PdNb<sub>2</sub>S<sub>2</sub>Se<sub>4</sub> (#12)
functional: rVV10
remark: without LO-TO splitting
maximum zone-center phonon frequency (no LO-TO splitting): 347 cm-1